Calculated properties

When Ca$_6$NbO$_8$ [Cmmm, No. 65] is calculated with r2SCAN meta-GGA, the incompressibility is 110 GPa.

We ran r2SCAN meta-GGA on C$_2$MoZr [R3m, No. 160] and found that its incompressibility is 283 GPa.

We ran r2SCAN meta-GGA on B$_2$KO$_6$Ta [R$\bar{3}$, No. 148] and found that its incompressibility is 59 GPa.

When CaOs$_9$Pt$_3$Sb$_{36}$Sr$_2$ [P$\bar{3}$, No. 147] is calculated with r2SCAN meta-GGA, the incompressibility is 106 GPa.

When tetragonal yttrium oxide fluoride is calculated with r2SCAN meta-GGA, the incompressibility is 136 GPa.

We ran r2SCAN meta-GGA on B$_4$MoRu$_3$ [P$\bar{6}$m2, No. 187] and found that its incompressibility is 312 GPa.

When FeRu2Al4Si [P4/mmm] is calculated with r2SCAN meta-GGA, the incompressibility is 183 GPa.

We ran r2SCAN meta-GGA on Ga$_2$GeMgN$_4$ [I$\bar{4}$2m, No. 121] and found that its incompressibility is 181 GPa.